Calculated properties

formula	space group	method	nearest neighbours (Mo–Ga) [Å]	nearest neighbours (Ga–Ga) [Å]
Mo6Ga31	P-1	r2SCAN	2.51	2.64